First-principles data

cubic Re3V (Fm-3m), spin-unpolarized; r2SCAN; shear modulus μ: 155 GPa; Young's modulus: 405 GPa